Q: What does r²SCAN+rVV10 give for CsEuMgF6 in Imma (remark: the magnetic order is undecided)?
A: The highest magnetic moment on any atom is 5.92 μ_B, the Js is 0.48 T and the FM stabilisation energy against the most favourable competing order is 0.0 meV per magnetic atom.